DFT results

| Compound | Space group | Method | Incompressibility [GPa] |
|---|---|---|---|
| Cs7Zn12GaSe16 | P1 | r2SCAN+rVV10 | 27 |